DFT results

Task: estimate the DFT-r2SCAN result for C on Si's site with added F near the interface of nitrided SiO2 on the polar faces of 4H-SiC (0.7 Å into the 4H-SiC from interface 1, the Si face, (0001), of 4H-SiC against nitrided SiO2) (remark: one site in one model; not checked against measurements).
Answer: E$_b$ (positive = bound) vs. F_i at 7.3 Å depth in 4H-SiC, E$_F$ = E$_{VBM}$ of 4H-SiC 6.12 eV, energy gained by moving F from an interstitial site 7.3 Å into 4H-SiC to the bound site, E$_F$ at the gap centre of 4H-SiC 5.21 eV and energy to release F into an interstitial site 7.3 Å into 4H-SiC, Fermi level at the 4H-SiC conduction-band minimum 5.07 eV